Calculations on the reaction CO2* → CO* + O* on Al/Rh-terminated RhAl(110) with RPBE//rev-vdW-DF2 (remark: the reactant is unbound in this method, so this means little) yield an energy barrier for the surface reaction from the adsorbed initial state of 0.37 eV. With DFT (PBEsol), we obtain for polar orthorhombic (Pca21) HfO2 with In on 6.25% of the cation sites and Nb on 6.25% of the cation sites (stress-free, one quasi-random Hf28In2Nb2O64 cell, uniform polarization reversal through the tetragonal structure) (remark: the same calculation in r2SCAN+rVV10 missed its lab check; the tetragonal structure is distorted; real films switch at far lower fields) a homogeneous-switching coercive field from the path's steepest slope, forward of 17.2 MV/cm and a backward intrinsic coercive field (maximum-slope estimate from the switching path) of 17.9 MV/cm. With harmonic free energies on RPBE//rev-vdW-DF2, we obtain for CO on HfN(100) with mixed Hf/N termination (surface cell area 1.03 nm²) (remark: not checked against measurements; rough, and ignores reactions) a coverage in equilibrium with 10 Pa of CO at 200 °C of 0.0 per nm², a coverage in equilibrium with 10 Pa of CO at 300 °C of 0.0 per nm² and a coverage in equilibrium with 10 Pa of CO at 400 °C of 0.0 per nm². With r²SCAN+rVV10//rev-vdW-DF2, we obtain for SiH3CH3 adsorbed on the (111) facet of CoSi2 with Si as the terminating layer (remark: the same calculation in rev-vdW-DF2 missed its lab check) an adsorption energy (negative values indicate binding) of -0.28 eV and a ΔE_form with CH4, SiH4 and H2 gases as the energy reference of -0.02 eV.